Simulation summary

Compound	Space group	System	Method	Ionisation energy I at the semilocal level [eV]	Depth of the conduction band minimum below the vacuum level in semilocal DFT [eV]
CaHf(BO3)2	R-3, #148	(10-14) surface plane, atoms: as cut	r²SCAN+rVV10	7.41	1.69
zinc blende BePo	-	(110) surface plane, atoms: as cut	r²SCAN+rVV10	4.72	2.83
schiavinatoite (NbBO4)	-	(100) surface plane	r²SCAN+rVV10	8.01	4.86
ZnGaAsS	R3m, #160	(11-20) surface plane, against: water	r²SCAN+rVV10	5.16	4.05
Mg2ZnSeS2	Cmc21	(110) surface, atoms: as cut	r²SCAN+rVV10	5.77	2.38
MgCdZn2Se4 (magnesium cadmium zinc selenide)	I-4, #82	(102) surface plane	r²SCAN+rVV10	6.11	4.17
RbGdW2O8	C2/c	(010) surface	r²SCAN+U+rVV10	4.82	0.69
CdZn4Se4S	I-4, #82	(312) surface plane	r²SCAN+rVV10	6.02	4.24